First-principles data

InGa₆P₅As₂ in R3m, -2.25% uniaxial strain parallel to [112̄0]; PET-OMat-S (machine-learned potential); frequency of the lowest Γ-point optical mode (negative values denote imaginary frequencies): 32.26 cm-1
MoN2F4 in P-1, at 4 GPa; r2SCAN+rVV10; frequency of the lowest Γ-point optical mode (negative values denote imaginary frequencies): 42.86 cm-1
ZrAgAl₂ in P4/mmm; HSE06; frequency of the lowest Γ-point optical mode (negative values denote imaginary frequencies): 107.2 cm-1
Ba₂SrMg₂P₄ in C2/m; PBEsol; frequency of the lowest Γ-point optical mode (negative values denote imaginary frequencies): 71.70 cm-1
TaAl₂ in P6₂22, at p = 10 GPa; r2SCAN; frequency of the lowest Γ-point optical mode (negative values denote imaginary frequencies): -78.18 cm-1
NaCdPSe₄ in I4̄, using the NaCdPS₄ cell parameters; PBEsol; frequency of the lowest Γ-point optical mode (negative values denote imaginary frequencies): 15.35 cm-1; relative permittivity ε_r (electronic contribution, averaged over directions): 5.999; n_∞ (orientational average): 2.449; extraordinary minus ordinary refractive index: -0.149
BaAuSi in Pmma; PBEsol; frequency of the lowest Γ-point optical mode (negative values denote imaginary frequencies): 50.09 cm-1; e-ph coupling constant: 0.424; electronic mean free path at T = 300 K: 7.359 nm
Zr₆Al₃CN₂ in C2/m; HSE12s; frequency of the lowest Γ-point optical mode (negative values denote imaginary frequencies): 128.2 cm-1
Mg₃V₂O₈ in Cmce, (001) biaxial strain, ε = +1%; PBEsol; frequency of the lowest Γ-point optical mode (negative values denote imaginary frequencies): 137.0 cm-1; relative permittivity ε_r (electronic contribution, averaged over directions): 3.783; n_∞ (orientational average): 1.945
RbCdAs in P4/nmm; PBEsol; frequency of the lowest Γ-point optical mode (negative values denote imaginary frequencies): 54.30 cm-1; average lattice thermal conductivity at 300 K: 2.005 W m-1 K-1; in-plane (⊥ c) lattice thermal conductivity at 300 K: 2.593 W m-1 K-1; c-axis lattice thermal conductivity at 300 K: 0.828 W m-1 K-1; average lattice thermal conductivity of the isotopically pure crystal at 300 K: 2.012 W m-1 K-1
Mg₂NiCu₃ in R3̄m; PBEsol; frequency of the lowest Γ-point optical mode (negative values denote imaginary frequencies): 105.0 cm-1; 300 K lattice-scattering resistivity in the basal plane: 5.808 μΩ cm; ρ_ph(300 K) along c: 9.171 μΩ cm; e-ph coupling constant: 0.168; electronic mean free path at T = 300 K: 19.63 nm
ordered AlP₀.₇₅Sb₀.₂₅ in R3m, +2.4% uniaxial strain parallel to [0001]; r2SCAN; frequency of the lowest Γ-point optical mode (negative values denote imaginary frequencies): 60.95 cm-1; average lattice thermal conductivity at 300 K: 33.76 W m-1 K-1; in-plane (⊥ c) lattice thermal conductivity at 300 K: 43.51 W m-1 K-1; average lattice thermal conductivity of the isotopically pure crystal at 300 K: 34.12 W m-1 K-1
MgLaCu2 in Fm-3m; HSE06; frequency of the lowest Γ-point optical mode (negative values denote imaginary frequencies): 54.00 cm-1
ordered Sr₂.₅Ca₀.₅MgAg₂ in I4/mmm; SevenNet-l3i5 (machine-learned potential); frequency of the lowest Γ-point optical mode (negative values denote imaginary frequencies): 37.09 cm-1
CsRbNa2S2 in P4mm; HSE06; frequency of the lowest Γ-point optical mode (negative values denote imaginary frequencies): 57.57 cm-1
TaCr₂ in Fd3̄m, (111) biaxial strain, ε = +1.5%; r2SCAN; frequency of the lowest Γ-point optical mode (negative values denote imaginary frequencies): 148.6 cm-1
AlIn₃N₂PAs in P1; HSE06; frequency of the lowest Γ-point optical mode (negative values denote imaginary frequencies): 83.34 cm-1
GeClBr in Pmn2₁; rVV10; frequency of the lowest Γ-point optical mode (negative values denote imaginary frequencies): 36.77 cm-1
Cd₆Ga₂N in Fm3̄m; LDA; frequency of the lowest Γ-point optical mode (negative values denote imaginary frequencies): -31.97 cm-1
CsNbCl₆ in R3̄, at p = 6 GPa; PET-MAD-S 1.6 (machine-learned potential); frequency of the lowest Γ-point optical mode (negative values denote imaginary frequencies): 78.91 cm-1
NiAs-type AuSn, -1% uniaxial strain parallel to [0001]; HSE06; frequency of the lowest Γ-point optical mode (negative values denote imaginary frequencies): 51.21 cm-1
Cu₂HgSnSe₂Te₂ in Fmm2, +0.5% uniaxial strain parallel to [010]; PBEsol; frequency of the lowest Γ-point optical mode (negative values denote imaginary frequencies): 33.31 cm-1
SrMgCuZn in R3m; PBEsol; frequency of the lowest Γ-point optical mode (negative values denote imaginary frequencies): 76.85 cm-1; 300 K lattice-scattering resistivity in the basal plane: 10.39 μΩ cm; ρ_ph(300 K) along c: 18.35 μΩ cm; e-ph coupling constant: 0.313; electronic mean free path at T = 300 K: 11.13 nm
LaHfNbO6 in P-31c, -0.5% biaxial strain in the (0001) plane; r2SCAN; frequency of the lowest Γ-point optical mode (negative values denote imaginary frequencies): 66.07 cm-1; relative permittivity ε_r (electronic contribution, averaged over directions): 4.304; n_∞ (orientational average): 2.075; extraordinary minus ordinary refractive index: -0.171